DFT results

r²SCAN + spin-orbit coupling gives Fe3C-type Pd3Si (remark: The undoped crystal's own electrons and holes change the coefficient by 10 μV/K or more up to 10²¹ per cm³ at 300 K, up to 10²¹ at 600 K and up to 10²¹ at 900 K, and the second set's often at heavier doping and lower temperature too. Those values, of which some even have their sign reversed, hang on the overlap, and on giving electrons and holes the same relaxation time) a Seebeck coefficient S of the undoped material at room temperature of -7 μV K⁻¹, a Seebeck coefficient S of the undoped material at 600 K of -1 μV K⁻¹ and a Seebeck coefficient S of the undoped material at 900 K of 4 μV K⁻¹.

r²SCAN + spin-orbit coupling gives SmCuP2 in I4/mmm (remark: The undoped crystal's own electrons and holes change the coefficient by 10 μV/K or more up to 10²¹ per cm³ at 300 K, up to 10²¹ at 600 K and up to 10²¹ at 900 K, and the second set's often at heavier doping and lower temperature too. Those values, of which some even have their sign reversed, hang on the overlap, and on giving electrons and holes the same relaxation time. r2SCAN can close a real gap. In the DFT code and without spin-orbit coupling, HSE06 gives these bands no gap) an undoped a-axis Seebeck coefficient at room temperature of -1 μV K⁻¹, an undoped a-axis Seebeck coefficient at 600 K of -6 μV K⁻¹, an undoped a-axis Seebeck coefficient at 900 K of -10 μV K⁻¹, an intrinsic Seebeck coefficient along the c axis at room temperature of 10 μV K⁻¹, an intrinsic Seebeck coefficient along the c axis at 600 K of 23 μV K⁻¹ and an intrinsic Seebeck coefficient along the c axis at 900 K of 36 μV K⁻¹.